Computed values

Task: estimate the DFT-HSE06 result for a N dopant on a Se site (N$_\text{Se}$) (site 4 of 5) in a sheet of ordered PtS$_{0.75}$Se$_{1.25}$ (10% N substitution) (remark: doubtful).
Answer: work function φ 5.44 eV

Task: estimate the SOGGA result for the (11$\bar{2}$0) surface plane of Au$_2$SnSb (R$\bar{3}$m, #166) (14.2 Å thick).
Answer: work function φ 4.52 eV

Task: estimate the r²SCAN+SOC result for the (110) surface plane of TaVW$_4$ (P4/mmm, #123) (4.4 Å thick).
Answer: work function φ 4.73 eV

Q: What does DFT-PBEsol give for the (100) surface plane of Ba$_2$PtPd (P2$_1$/m, #11) (17.1 Å thick)?
A: The work function φ is 2.68 eV.